| formula | symmetry | system | functional | hole mass (harmonic mean over directions) [m_e] |
|---|---|---|---|---|
| Sr3Ge2O7 | I4/mmm | +3% uniaxial strain along [110] | TASK | 1.537 |